Calculated properties

At the r2SCAN meta-GGA level, Nb2AlC MAX phase (P63/mmc) shows a width of the energy window where the principal components of Re ε differ in sign of 0.00 eV, a chroma in the L*a*b* color space of 6, a lightness L* of 71.8, an a* value of 6, a color coordinate b* of -2 and a minimum ħω_p over polarizations of 2.41 eV.

At the r²SCAN+rVV10 level, HgPm4S2 (P63/mmc) shows a width of the energy window where the principal components of Re ε differ in sign of 0.00 eV, a chroma in the L*a*b* color space of 10, a lightness L* of 77, an a* value of -3, a color coordinate b* of 9 and a minimum ħω_p over polarizations of 1.77 eV.

According to r2SCAN meta-GGA, Bi2CuZr6 (P-62m) has a width of the energy window where the principal components of Re ε differ in sign of 0.00 eV, a chroma in the L*a*b* color space of 4, a lightness L* of 76.4, an a* value of 1, a color coordinate b* of 4 and a minimum ħω_p over polarizations of 1.70 eV.

At the r²SCAN+rVV10 level, NiScGe (Pnma) shows a width of the energy window where the principal components of Re ε differ in sign of 0.00 eV, a chroma in the L*a*b* color space of 3, a lightness L* of 73, an a* value of 2, a color coordinate b* of 2 and a minimum ħω_p over polarizations of 2.87 eV.